Simulation summary

Compound; Symmetry; Theory; Magnetic moment per atom [Bohr magnetons per atom]
CaAuSi; P6_3/mmc, #194; r²SCAN; 0.10
Li3Pa2PuTe6; C2/m; r²SCAN+rVV10; 0.00
Zr5Fe4Co; P4/mmm, #123; r²SCAN; 0.00
La2FePtN; P4/mmm, #123; r²SCAN; 0.00
VAu; C2/m, #12; r²SCAN; 0.00
Na6MnCl8; Fm-3m, #225; r²SCAN+U; 0.00
MnAu6Al2; C2/m, #12; r²SCAN; 0.00
Ti3FeRu2; P4/mmm, #123; r²SCAN; 0.00
Pu2Ir3Si; R-3m, #166; r²SCAN; 0.00
CaMg2Co9; R-3m, #166; r²SCAN; 1.24
V4Cr3Ru2; P-3m1, #164; r²SCAN; 0.00
K3NaRu2O8; C2/c, #15; r²SCAN; 0.00
Sc4Co2CuGa; R-3m, #166; r²SCAN; 0.17
Ca2FeO4; Pbam; r²SCAN+U; 0.57
Pd4Pt; R-3m; r²SCAN; 0.41
Ba5MgAg2; I4/mcm, #140; r²SCAN; 0.00